Calculated properties

1. Ba2AgN [No. 160]: WC hole effective mass mh* harmonically averaged over directions 0.660 m₀
2. FrPb2F5 [No. 139]: DFT-HSE06 (remark: doubtful) electron band mass 0.77 m₀